According to r2SCAN on r2SCAN+rVV10 geometries, a C atom (in C4H10O2Sb; bonded to 2 H, O and C; one of 2 alike) of the adsorbed product of the step Si-H* + Sb(OEt)3 → Si-Sb(OEt)2* + EtOH on (2×1)-reconstructed Si(100) surface with each dimer atom capped by one H (adsorbed at a surface density of 0.85 × 10¹⁴ per cm²) (remark: the product may have lower forms; less sure, as electrons probably drifted into a level that the hole pulls down) has a Bader charge on C in the core-hole state, including the charge of the hole of -0.58 e and a gain in QTAIM electron population of the adsorbate due to the core hole (exaggerates the charge transfer) of 0.21.
At the HSE06 on r2SCAN geometries level, an In atom (bonded to 6 O at 2.11 to 2.30 Å) in indium gallium oxide (amorphous, 3 In per 1 Ga) (quenched structure 8, no defects) (remark: such values missed their lab check, which had only other elements; a learned potential made the glass) shows a quadrupole coupling constant C_Q of ¹¹⁵In of -137 MHz.
At the transition-state theory with Eckart tunneling on PW6B95-D3(BJ)//ωB97X-D3(BJ) level, the gas-phase ligand-exchange reaction AlHCl2 + SiH4 → AlH2Cl + SiH3Cl (remark: not checked against measurements) shows a log10 of the bimolecular rate constant in cm³/(molecule·s) at 100 °C (high-pressure limit) of -23.1, a log10 of the bimolecular rate constant in cm³/(molecule·s) at 200 °C (high-pressure limit) of -21.0, a log10 of the bimolecular rate constant in cm³/(molecule·s) at 300 °C (high-pressure limit) of -19.5 and a log10 of the bimolecular rate constant in cm³/(molecule·s) at 400 °C (high-pressure limit) of -18.5.
At the B3LYP-D4/C-PCM level, the second transition state in the aqueous oxidation of the Ga-As bond of Ga(OH)2(H2O)-AsH2 (a cluster model of GaAs) by H2O2 with H3O⁺ (3 further explicit waters, etchant at 1 mol/L, its parts already together, multistep oxidation; at this point: Ga-O forms, As-O forms, Ga-As breaks, O-O breaks and 2 H transfers) shows a gallium–arsenic separation along the bond to the leaving group of 2.501 angstrom, a magnitude of the imaginary frequency ν‡ of 492 cm^-1, a d(Ga–O) of the forming bond of 2.164 angstrom and an entering group–reaction centre–leaving group angle of 89 °.
According to optB86b-vdW on r2SCAN geometries, W solute in rhodium silicide (Pnma) (Δμi ≤ 0 and vacancy E_f ≥ 0 as the only bounds on the rich limits, no limits from other compounds) (remark: not checked against measurements) has an equilibrium interstitial diffusion activation energy Q in the Rh-rich limit, measured from its lowest-energy site of 3.54 eV and an equilibrium interstitial diffusion activation energy Q in the Si-rich limit, measured from its lowest-energy site of 4.64 eV.
At the ωB97M-V/SMD//B3LYP-D4 level, the aqueous oxidation of the Si-Si bond of SiH(OH)-Si on an edge of a ten-atom cage cut from silicon and capped with H, as on a (100) face (a cluster model of silicon) by H2O2 with NH3 (3 further explicit waters, etchant at 1 mol/L, its parts already together, multistep oxidation) (remark: this method missed its lab check) shows a ΔEel(separated reactants → reactant complex) of -54.4 kJ mol⁻¹, a relative electronic energy of TS1 (Si–O bond forming, separated reactants = 0) of -26.5 kJ mol⁻¹, an electronic energy of INT (adduct) relative to infinitely separated reactants of -46.0 kJ mol⁻¹, an electronic energy of the second transition state relative to the separated reactants, Si-O forms, Si-Si breaks, O-O breaks and H transfer of -28.1 kJ mol⁻¹ and an electronic energy of the post-reaction complex with respect to the separated reactants of -554.1 kJ mol⁻¹.
According to ωB97M-V/C-PCM//B3LYP-D4, aq. HO2⁻ oxidation of SiH2(SiH3)-SiH3 (Si-Si bond, Si cluster model) (4 additional explicit water molecules, 1 M etchant, stepwise oxidation, alternative to the lowest pathway found) (remark: this method missed its lab check) has a Δ‡G at 25 °C (greatest increase from the reactants or any preceding local minimum) of 56.7 kJ mol⁻¹.
At the LAK on r2SCAN geometries level, an O atom (bonded to 3 In; 3.75 Å from the defect) at an O vacancy holding one H (charge +1; as H on metal; the missing O was bonded to 4 In; nearest metals In at 2.0 Å, In at 2.3 Å, In at 2.4 Å, In at 2.8 Å and In at 4.0 Å) in glassy In2O3 (remark: such values missed their lab check; a learned potential made the glass) shows a ¹⁷O quadrupole coupling constant (C_Q) of 5.25 MHz.